Simulation summary

AmBrCl2 (space group Pm) / r²SCAN+rVV10 / formation energy: -2.2 eV/atom
Sc3Ni4As4 (space group Immm) / r2SCAN / formation energy: -0.9 eV/atom
K3FeO2 (space group P41212) / r2SCAN / formation energy: -1.2 eV/atom
Na3EuBr6 (space group R3) / r²SCAN+rVV10 / formation energy: -1.8 eV/atom
LaSc3Au2 (space group Pmc21) / r2SCAN / formation energy: -0.6 eV/atom
ScTi2Al (space group Cmcm) / r2SCAN / formation energy: -0.2 eV/atom
Fe4Ni5Pt4 (space group I4/m) / r2SCAN / formation energy: -0.2 eV/atom
ErFe4Ge2 (space group Pnnm) / r2SCAN / formation energy: -0.3 eV/atom
Na5PS4Cl2 (space group Amm2) / r2SCAN / formation energy: -1.4 eV/atom
MgNiAu2 (space group I-4m2) / r2SCAN / formation energy: -0.3 eV/atom
CeGaTe2 (space group P21/m) / r²SCAN+rVV10 / formation energy: -1.2 eV/atom
BiNiNpO6 (space group P-31c) / r²SCAN+U / formation energy: -2.0 eV/atom
TmMn6Ga2Sn4 (space group P6/mmm) / r2SCAN / formation energy: -0.2 eV/atom
HfZrAg6 (space group Pmm2) / r2SCAN / formation energy: 0.0 eV/atom
C6H20CoN2O12 (space group P-1) / r²SCAN+U+rVV10 / formation energy: -0.9 eV/atom
CuNi6S8 (space group R-3) / r2SCAN / formation energy: -0.4 eV/atom
Cu3FeS8 (space group R-3) / r2SCAN / formation energy: -0.3 eV/atom
KPHSe3 (space group C2/m) / r²SCAN+rVV10 / formation energy: -0.5 eV/atom
TiNb2Ga (space group P4/mmm) / r2SCAN / formation energy: -0.3 eV/atom
Zr3Ti2Ga3 (space group P63/mcm) / r2SCAN / formation energy: -0.6 eV/atom
Ni2Te3 (space group R-3c) / r2SCAN / formation energy: -0.2 eV/atom
LaYNi3 (space group Cmcm) / r2SCAN / formation energy: -0.3 eV/atom
V6O5F19 (space group Cm) / r²SCAN+U+rVV10 / formation energy: -2.7 eV/atom
SrGdCuSe2S (space group Cmcm) / r2SCAN / formation energy: -1.8 eV/atom